DFT results

| Crystal | System | Functional | Remark | Result |
|---|---|---|---|---|
| hydroxylated α-cristobalite SiO2(101) (single silanols, 4.9 OH/nm²) | reaction Ta-O-H* + AlMe3 → Ta-O-AlMe2* + CH4 (next cycle's ligand exchange; following O-H* + TaCl5 → O-TaCl4* + HCl and then O-TaCl4* + H2O → O-TaCl3(OH)* + HCl and then O-TaCl3(OH)* + H2O → O-TaCl2(OH)2* + HCl and then O-TaCl2(OH)2* + H2O → O-TaCl(OH)3* + HCl and then O-TaCl(OH)3* + H2O → O-Ta(OH)4* + HCl; the grafted Ta is bonded to one O and one OH of the surface), computational cell spanning 1.63 nm^2 | r²SCAN+rVV10 | - | highest occupied level of the slab (after the step, with any gaseous product gone, relative to vacuum) -6.24 eV; lowest unoccupied level of the slab (after the step, with any gaseous product gone, relative to vacuum) -2.28 eV; change in the cell's outward dipole (after the step, with any gaseous product gone, from the surface before the step) -0.25 e Å |
| bare Ge(111), with adatoms and rest atoms (2×2) | etch step SF4(g) → F (on 1 Ge) + SF3 (on 1 Ge) (SF4 breaking its S-F bond), lateral cell size: 1.66 nm² | r²SCAN+rVV10 | its k-points omit Γ, so the gap may be too wide | highest occupied level of the slab (before the step, relative to vacuum) -4.79 eV; lowest unoccupied level of the slab (before the step, relative to vacuum) -4.20 eV |